DFT results

MgPd2Cu (Fm-3m), (110) surface, 6.4 Å film / r²SCAN / density of states N(E) averaged over approximately E_F ± 0.2 eV: 0.302 states/eV per atom
Ba3 Fe2 O9 Sr1 (#164), neutral O vacancy defect (6-fold site), 45 atoms per supercell / r2SCAN+rVV10 (remark: not the ground state) / M_tot per cell: 20 μ_B / maximum spin magnetic moment on a single atom: 2.977 μ_B